formula & space group & case & method & result \\
\hline
Hf$_6$NbC$_4$N$_3$ & R3m & - & PBEsol & D(E) averaged from about 0.4 eV below to about 0.4 eV above E$_F$ 0.218 states/eV per atom \\
ordered Hf$_{0.5}$Zr$_{0.5}$O$_2$ & Pmmn & (001) plane strained biaxially by +1.6% & HSE06@PBE & calculated bandgap energy 5.93 eV \\